First-principles data

## ScYMg in P4/nmm, tetragonal, (100) surface plane, 5.0 Å film
GGA-PBEsol results
work function: 3.2 eV

## Ga5Zn2Ag4 in C2/m, monoclinic, (110) surface plane, 8.7 Å film
MS-PBEl results
work function: 4.1 eV

## Al2ZnTi3 in P4/mmm, tetragonal, (110) surface plane, 7.9 Å film
HSE06 results
work function: 4.0 eV

## Ti2N in P-31m, trigonal, (10-10) surface plane, 11.8 Å film
HISS results
work function: 3.0 eV

## PdPt3Hf2, slab cut parallel to the (110) plane, about 7 Å thick
v2-sregTM results
work function: 4.5 eV

## Cu4As in I4/m, tetragonal, (110) surface plane, 12.3 Å film
N12 results
work function: 3.7 eV

## MoWZrS6, neutral Mo-on-S antisite (next to 2 Mo and 1 W) in a sheet, 27-atom cell
r2SCAN+SOC results
remark: doubtful
work function: 5.8 eV

## PtSn2NbS8 in P2/m, monoclinic, 2D slab, 2 layers
HSE06+D3(BJ) results
remark: doubtful
work function: 5.6 eV

## V5Si in Cmmm, (010) surface, 6.1 Å film
optB88-vdW results
work function: 4.7 eV

## Ga2CuBa in Cmcm, orthorhombic, (001) surface plane, 3.5 Å film
EV93 results
work function: 3.2 eV

## AlZn7 in I4/mmm, tetragonal, (100) surface plane, 3.9 Å film
GGA-PBEsol results
remark: doubtful
work function: 4.2 eV

## Ag4SnSb in P4/mmm, (110) surface, 7.8 Å film
GGA-PBEsol results
work function: 4.5 eV